HSE06 on r2SCAN geometries gives an O atom (bonded to 2 Ga and 1 Zn; 3.39 Å from the defect) at an O vacancy (charge 0; the missing O was bonded to 3 Ga; nearest metals Ga at 1.5 Å, Ga at 1.7 Å, Ga at 2.4 Å, Ga at 3.1 Å and Ga at 3.4 Å) in amorphous Ga-Zn oxide (Ga:Zn = 5:1) (remark: such values missed their lab check; a learned potential made the glass) an oxygen-17 quadrupolar coupling C_Q of 5.25 MHz.